{"compound": "Mo1 Si1 Tc2", "space_group": "Fm-3m, No. 225", "method": "r²SCAN", "ρ(300 K) for 8 nm × 8 nm wire from r2SCAN [μΩ cm]": 43.6}
{"compound": "C1 N1 Sc1 Zr1", "space_group": "P4/mmm, No. 123", "method": "r²SCAN", "ρ(300 K) for 8 nm × 8 nm wire from r2SCAN [μΩ cm]": 44.1}
{"compound": "Al3 Ba4 Bi1 K1 Zn2", "space_group": "P-6m2, No. 187", "method": "r²SCAN", "ρ(300 K) for 8 nm × 8 nm wire from r2SCAN [μΩ cm]": 49.3}
{"compound": "Heusler LuNi2Sn", "method": "r²SCAN", "ρ(300 K) for 8 nm × 8 nm wire from r2SCAN [μΩ cm]": 58.6}
{"compound": "Re1 Ta3 Tc2", "space_group": "P4/mmm, No. 123", "method": "r²SCAN", "ρ(300 K) for 8 nm × 8 nm wire from r2SCAN [μΩ cm]": 22.2}
{"compound": "Al9 Ba1 Ni2", "space_group": "P6/mmm, No. 191", "method": "r²SCAN", "ρ(300 K) for 8 nm × 8 nm wire from r2SCAN [μΩ cm]": 35.7}
{"compound": "PtIn2", "space_group": "Fm-3m", "method": "r²SCAN", "ρ(300 K) for 8 nm × 8 nm wire from r2SCAN [μΩ cm]": 17.2}
{"compound": "rock-salt YSb", "space_group": "Fm-3m", "method": "r²SCAN", "ρ(300 K) for 8 nm × 8 nm wire from r2SCAN [μΩ cm]": 94.1}
{"compound": "Al1 Ga3", "space_group": "Cm, No. 8", "method": "r²SCAN", "ρ(300 K) for 8 nm × 8 nm wire from r2SCAN [μΩ cm]": 20.8}
{"compound": "Ti4InC2S", "space_group": "P-6m2", "method": "r²SCAN", "ρ(300 K) for 8 nm × 8 nm wire from r2SCAN [μΩ cm]": 28.5}
{"compound": "Cu3Au-type PdCu3", "method": "r²SCAN", "ρ(300 K) for 8 nm × 8 nm wire from r2SCAN [μΩ cm]": 12.5}
{"compound": "La1 Rh2 Si2", "space_group": "I4/mmm, No. 139", "method": "r²SCAN", "ρ(300 K) for 8 nm × 8 nm wire from r2SCAN [μΩ cm]": 23.9}
{"compound": "Au1 Li2 Pd1", "space_group": "Fm-3m, No. 225", "method": "r²SCAN", "ρ(300 K) for 8 nm × 8 nm wire from r2SCAN [μΩ cm]": 14.9}
{"compound": "Cu3 Ga2 La1", "space_group": "Cmmm, No. 65", "method": "r²SCAN", "ρ(300 K) for 8 nm × 8 nm wire from r2SCAN [μΩ cm]": 21.6}
{"compound": "Mg2Ti2CO3", "space_group": "R-3m", "method": "r²SCAN", "ρ(300 K) for 8 nm × 8 nm wire from r2SCAN [μΩ cm]": 30.9}
{"compound": "Be2 Ni3 Si3", "space_group": "R3m, No. 160", "method": "r²SCAN", "ρ(300 K) for 8 nm × 8 nm wire from r2SCAN [μΩ cm]": 19.2}